r²SCAN+rVV10 predicts that HNMe2 adsorbed on Si(100)-(2×1), with one H on each dimer atom (coverage 0.85 per nm², intact) has a net QTAIM charge of the adsorbate of 0.01 e and a ΔE_vac on adsorption of -0.33 eV.
rev-vdW-DF2 gives CH3NHC adsorbed on Si-terminated CoSi2(111) a net atoms-in-molecules (AIM) charge of the adsorbate of -0.57 e, a ΔΦ upon adsorption (1 adsorbate per 1.12 nm²) of -1.14 eV and an ω_max of the adsorbate (harmonic) of 3387 cm-1.
r²SCAN+rVV10 predicts that aniline adsorbed on fluorinated anatase TiO2(101), with 5.2 terminal F and 5.2 bridging F per nm² (coverage 0.86 per nm², intact) (remark: the gap nearly closes, so it's sensitive to the cell and method) has a net QTAIM charge of the adsorbate of 0.64 e, a ΔE_vac on adsorption of -1.62 eV and an unsigned net spin moment of the adsorbate by Hirshfeld population analysis of 0.66 μB.
r²SCAN+rVV10 predicts that aniline adsorbed on a free sheet of graphene (coverage 0.77 per nm², intact) has a net QTAIM charge of the adsorbate of 0.02 e and an adsorption-induced work function change of 0.26 eV.
rev-vdW-DF2 gives WCl4 adsorbed on Si-terminated tetragonal WSi2(112) precovered with 14.5 Si per nm² (1.24 nm² cell) (remark: the surface itself rearranges; an adsorbed state may be short-lived; the search may have missed a lower arrangement of the layer) a net atoms-in-molecules (AIM) charge of the adsorbate of -1.14 e, a work function change upon adsorption, ΔΦ of 0.28 eV and an ω_max of the adsorbate (harmonic) of 337 cm-1.
r²SCAN+rVV10 predicts that GaMe3 adsorbed on hydroxylated monoclinic HfO2(001), with 7.6 bridging OH per nm² (coverage 0.95 per nm², intact) has a net QTAIM charge of the adsorbate of -0.04 e and a ΔE_vac on adsorption of 0.23 eV.
r²SCAN+rVV10 predicts that In(CH3)3 adsorbed on the clean InP(110) surface (coverage 0.68 per nm², intact) (remark: partly dissociated, with a bond stretched by over 18%; at best metastable, as a reacted form is lower in r2SCAN+rVV10) has a net QTAIM charge of the adsorbate of 0.04 e and a ΔE_vac on adsorption of -0.47 eV.
r²SCAN+rVV10 predicts that phenol adsorbed on hydroxylated monoclinic ZrO2(-111), with 4.5 bridging OH per nm² (coverage 0.75 per nm², intact) (remark: at best metastable, as a reacted form is lower in r2SCAN+rVV10; a bond of the surface opens) has a net QTAIM charge of the adsorbate of -0.02 e and a ΔE_vac on adsorption of -0.06 eV.
r²SCAN+rVV10 predicts that HF adsorbed on bare Ge(111), with adatoms and rest atoms (2×2) (coverage 0.60 per nm², intact) has a net QTAIM charge of the adsorbate of -0.09 e and a ΔE_vac on adsorption of 0.26 eV.
rev-vdW-DF2 predicts that Mo((CH3)3CN)2(N(CH3)2)2 adsorbed on Mo(110) precovered with 4.6 CN per nm² (1.75 nm² cell) (remark: the surface itself rearranges; the layer rearranges into a higher form than its reference, and a lower one may exist) has a net atoms-in-molecules (AIM) charge of the adsorbate of -1.21 e, a work function change upon adsorption, ΔΦ of -1.14 eV and an ω_max of the adsorbate (harmonic) of 3150 cm-1.
rev-vdW-DF2 gives CHCHCHCHCH adsorbed on the Ir(111) surface a net atoms-in-molecules (AIM) charge of the adsorbate of -0.36 e, a ΔΦ upon adsorption (1 adsorbate per 1.03 nm²) of -1.00 eV and an ω_max of the adsorbate (harmonic) of 3065 cm-1.
r²SCAN+rVV10 predicts that AlMe2(OiPr) adsorbed on fluorinated β-Ga2O3(010), with 2.9 terminal F and 8.7 bridging F per nm² (coverage 0.73 per nm², intact) (remark: the surface is metastable, as it has a lower form; at best metastable, as a reacted form is lower in r2SCAN+rVV10; a bond of the surface opens) has a net QTAIM charge of the adsorbate of 0.31 e and a ΔE_vac on adsorption of -0.83 eV.